Simulation summary

With r2SCAN+rVV10, we obtain for a surface Al atom (bonded to 6 Ru and 2 Al, and to F of the adsorbate; 0.1 Å above the adsorbate-free surface's top heavy atom) beside reacted SF6 (split into F3S (on Ru), 2 × F (on Al and Ru) and F (on Al)) on bare, unpassivated (110) RuAl (coverage 1.00 × 10¹⁴ cm⁻²) (remark: other products may be lower) a smallest bonded Al–Ru distance of 2.52 Å, a length of the longest aluminum–ruthenium bond of 2.66 Å, a minimum Al–Al bond length of 2.91 Å, a max. Al-Al bond distance of 3.00 Å and an Al–F(ads) bond length of 1.89 Å.